Calculations on polar orthorhombic (Pca21) ZrO2 with Ce on 6.25% of the cation sites ((111) film at +1% biaxial strain, one quasi-random Zr30Ce2O64 cell, lowest unconstrained path found for polarization reversal in 32 formula units) with LDA (remark: not checked against measurements; its saddle is one of uniform reversal) yield an energy barrier to polarisation reversal, ΔEb of 23.0 meV per formula unit.
Calculations on Si-doped polar orthorhombic Hf0.25Zr0.75O2 (Pca2₁) with Si on 6.25% of cation sites (stress-free, single Zr23Hf7Si2O64 special quasirandom structure, lowest-barrier path found without constraints for polarization reversal in 32 formula units) with r2SCAN (remark: not checked against measurements; a more distorted form of the stress-free polar phase is lower; the path passes a structure below both polar states) yield an energy barrier to polarisation reversal, ΔEb of 1.9 meV per formula unit.